{"formula": "AlB2-type MoB2", "xc": "vdW-DF-cx", "calculated band gap [eV]": 0.00, "experiment": "band gap = 0 eV (hexagonal, metallic, no gap)"}
{"formula": "Ag3In", "case": "(111) film, about 10 Å thick, with Li for the outermost Ag", "xc": "LDA", "calculated band gap [eV]": 0.00}
{"formula": "TiSi3C4", "sg": "P3m1", "xc": "HSE", "calculated band gap [eV]": 1.94}
{"formula": "FeNiAl2", "sg": "Fm-3m", "xc": "GGA-PBEsol", "calculated band gap [eV]": 0.00}
{"formula": "Li3Al2GaO6 (10-10) surface", "sg": "P31m", "case": "4.6 Å thick film", "xc": "HSE06@PBE", "calculated band gap [eV]": 3.90}
{"formula": "TaAs (1 1 0) surface", "sg": "I4_1md", "case": "7.3 Å thick film", "xc": "r²SCAN", "calculated band gap [eV]": 0.00}
{"formula": "FeSi", "case": "film, in (10-10) orientation,, ca. 7 Å thick", "xc": "GGA-PBE", "calculated band gap [eV]": 0.00}
{"formula": "Pt3Se4S2", "case": "freestanding sheet", "xc": "HSE", "calculated band gap [eV]": 2.14}
{"formula": "ZnSiN2 (11-20) surface", "sg": "P3m1", "case": "9.2 Å thick film", "xc": "PBE0@PBE", "calculated band gap [eV]": 3.18}
{"formula": "LuYIr6BC3", "sg": "P-6m2", "xc": "RPBE", "calculated band gap [eV]": 0.00}
{"formula": "Cd3Mg2ZnTe6", "sg": "P31m", "xc": "LDA", "calculated band gap [eV]": 1.08}
{"formula": "InGaS2", "sg": "P63mc", "case": "sheet, 3 layers", "xc": "RPBE+D3", "calculated band gap [eV]": 1.13}